Calculated properties

formula & space group & system & method & remark & result \\
\hline
cobalt & - & slab model of the (001) surface, about 10 Å thick, with Cu for the outermost Co & PBEsol & doubtful & density of states within about 0.2 eV of the Fermi energy 0.984 states/eV per atom; electron spin polarization in an energy window around E$_{F}$ -67.72 %; largest local spin magnetic moment μ$_{spin}$ 1.679 Bohr magnetons \\
PdNiSi$_{2}$ & Pmn2$_{1}$ & - & WC & - & density of states within about 0.2 eV of the Fermi energy 0.289 states/eV per atom \\
indium bismuthide & P4/nmm & - & RPBE & doubtful & density of states within about 0.2 eV of the Fermi energy 0.303 states/eV per atom \\
zirconium digermanide (010) surface & Cmcm & 22.3 Å film & PBEsol & - & density of states within about 0.2 eV of the Fermi energy 0.298 states/eV per atom \\